r²SCAN gives Sc6Mg5Ga (Cmmm, #65) an average Sc Bader charge of 1.02 e and an average Ga Bader charge of -2.76 e.

r²SCAN gives Ta2Cr4Zn3N3 (C2/c, #15) an average Ta Bader charge of 1.25 e, an average Cr Bader charge of 0.94 e, an average Zn Bader charge of -0.45 e and an average N Bader charge of -1.64 e.

r²SCAN predicts that calcium metaborate (Cc, #9) has an average Ca Bader charge of 1.66 e, an average B Bader charge of 2.41 e and an average O Bader charge of -1.62 e.

r²SCAN predicts that Rb3Y2(BO3)3 (Pna2_1, #33) has an average Rb Bader charge of 0.86 e, an average Y Bader charge of 2.28 e, an average B Bader charge of 2.39 e and an average O Bader charge of -1.59 e.

r²SCAN predicts that Y2IrPdC (P4/mmm, #123) has an average Y Bader charge of 1.79 e, an average Ir Bader charge of -0.75 e, an average Pd Bader charge of -1.38 e and an average C Bader charge of -1.44 e.

r2SCAN+rVV10 gives C9H12CuN4O6 (P-1, #2) an average Cu Bader charge of 1.19 e, an average C Bader charge of 0.87 e, an average O Bader charge of -1.24 e, an average N Bader charge of -1.32 e and an average H Bader charge of 0.31 e.

r2SCAN+U gives KNaCoO3 (C2/c) an average K Bader charge of 0.84 e, an average Na Bader charge of 0.87 e, an average Co Bader charge of 1.65 e and an average O Bader charge of -1.12 e.

r2SCAN+rVV10 predicts that BaPbSnBr6 (P42nm) has an average Ba Bader charge of 1.57 e, an average Pb Bader charge of 1.23 e, an average Sn Bader charge of 1.24 e and an average Br Bader charge of -0.67 e.

r²SCAN gives Sc5Au4In (P4/mmm, #123) an average Sc Bader charge of 1.60 e, an average Au Bader charge of -1.70 e and an average In Bader charge of -1.24 e.

r2SCAN+rVV10 predicts that Cs2CaMgBi2 (P-4m2, #115) has an average Cs Bader charge of 0.68 e, an average Ca Bader charge of 1.35 e, an average Mg Bader charge of 1.40 e and an average Bi Bader charge of -2.05 e.

r2SCAN+rVV10 gives C8H26Br6O4S4Te (P-1, #2) an average C Bader charge of -0.21 e, an average H Bader charge of 0.14 e, an average O Bader charge of -1.30 e, an average Te Bader charge of 1.45 e, an average S Bader charge of 1.18 e and an average Br Bader charge of -0.51 e.

r²SCAN gives Sr5LaAg6 (Immm, #71) an average Sr Bader charge of 1.29 e, an average La Bader charge of 1.31 e and an average Ag Bader charge of -1.29 e.

r²SCAN gives Pt3Zn7 (C2/m, #12) an average Pt Bader charge of -0.97 e and an average Zn Bader charge of 0.42 e.

r²SCAN gives Ca3PtGe3 (C2/m, #12) an average Ca Bader charge of 1.37 e, an average Pt Bader charge of -1.37 e and an average Ge Bader charge of -0.91 e.

r²SCAN gives calcium iridate (P6_322, #182) an average Ca Bader charge of 1.63 e, an average Ir Bader charge of 1.63 e and an average O Bader charge of -1.09 e.

r²SCAN predicts that Zr8O3N2 (C2/m) has an average Zr Bader charge of 1.03 e, an average O Bader charge of -1.49 e and an average N Bader charge of -1.89 e.

r²SCAN predicts that La3Ga4Ge4 (P2/m, #10) has an average La Bader charge of 1.45 e, an average Ga Bader charge of -0.19 e and an average Ge Bader charge of -0.90 e.

r²SCAN predicts that Ag3SnP7 (P2_1/m, #11) has an average Ag Bader charge of 0.13 e, an average Sn Bader charge of 0.79 e and an average P Bader charge of -0.17 e.

r²SCAN gives Ba2AuIn12 (P4/nbm) an average Ba Bader charge of 1.22 e, an average Au Bader charge of -1.09 e and an average In Bader charge of -0.11 e.

r2SCAN+rVV10 gives Cs2TcCl2F4 (C2/m, #12) an average Cs Bader charge of 0.91 e, an average Tc Bader charge of 2.18 e, an average Cl Bader charge of -0.59 e and an average F Bader charge of -0.71 e.

r²SCAN gives Ca2MgAg5 (I4/mmm, #139) an average Ca Bader charge of 1.34 e, an average Mg Bader charge of 1.49 e and an average Ag Bader charge of -0.83 e.

r²SCAN gives erbium(III) sulfide (P2_1/m, #11) an average Er Bader charge of 1.98 e and an average S Bader charge of -1.32 e.

r2SCAN+rVV10 predicts that LaSbAs2 (Cm, #8) has an average La Bader charge of 1.65 e, an average Sb Bader charge of 0.26 e and an average As Bader charge of -0.96 e.

r²SCAN gives Ca2HoTaO6 (P21/c) an average Ca Bader charge of 1.60 e, an average Ho Bader charge of 2.17 e, an average Ta Bader charge of 3.01 e and an average O Bader charge of -1.40 e.

r²SCAN gives zirconyl fluoride (Pnna, #52) an average Zr Bader charge of 2.76 e, an average O Bader charge of -1.23 e and an average F Bader charge of -0.76 e.

r2SCAN+rVV10 predicts that zinc blende gallium bismuthide has an average Ga Bader charge of 0.27 e and an average Bi Bader charge of -0.27 e.

r2SCAN+rVV10 predicts that Rb2Li2NpTe4 (C2/m, #12) has an average Rb Bader charge of 0.79 e, an average Li Bader charge of 0.87 e, an average Np Bader charge of 1.73 e and an average Te Bader charge of -1.26 e.

r²SCAN gives PrNiGa2 (Cmmm) an average Pr Bader charge of 1.51 e, an average Ni Bader charge of -0.67 e and an average Ga Bader charge of -0.42 e.

r2SCAN+rVV10 predicts that VO(PO4) (P4/n) has an average V Bader charge of 2.37 e, an average P Bader charge of 3.89 e and an average O Bader charge of -1.25 e.

r2SCAN+U gives MnSiF6 (R-3) an average Mn Bader charge of 1.71 e, an average Si Bader charge of 3.42 e and an average F Bader charge of -0.86 e.

r²SCAN gives Mg2PSe (R3m) an average Mg Bader charge of 1.67 e, an average P Bader charge of -1.69 e and an average Se Bader charge of -1.66 e.

r²SCAN gives Na2RuTeO6 (R3, #146) an average Na Bader charge of 0.89 e, an average Ru Bader charge of 1.88 e, an average Te Bader charge of 3.29 e and an average O Bader charge of -1.16 e.